| crystal | symmetry | theory | remark | net magnetization [Bohr magnetons per atom] |
|---|---|---|---|---|
| CoRb2O3 | C2/m | r2SCAN+rVV10 | - | 0.00 |
| SnBa3Cs2Cl4 | Immm | HSEsol | - | 0.00 |
| ordered GaAs0.25P0.75 | I-42m | r2SCAN | - | 0.00 |
| Ni2MgSe4 | C2/m | r2SCAN+rVV10 | the magnetic order is undecided | 0.29 |
| NiNbP2 | Pnma | PBE | - | 0.00 |
| Fe2Tl4Cs3F11 | I4/mmm | r2SCAN+U | the magnetic order is undecided | 0.00 |
| AlLiF4 | P2_1/c | HSE06 | - | 0.00 |
| InBa2TlS4 | Ama2 | r2SCAN+rVV10 | - | 0.00 |
| KCN | Amm2 | r2SCAN | - | 0.00 |
| Mg3SbAs | P3m1 | r2SCAN | - | 0.00 |
| BePt | P6_3/mmc | r2SCAN | - | 0.00 |
| Ta4Ag2O11 | Cm | r2SCAN | - | 0.00 |
| Mg3TeO6 | R3 | r2SCAN | - | 0.00 |
| PbPF7 | P-1 | r2SCAN+rVV10 | - | 0.00 |
| BaCu2P4 | I4/mmm | r2SCAN+rVV10 | - | 0.00 |
| SnMnLi2O4 | I-4m2 | r2SCAN+U | - | 0.00 |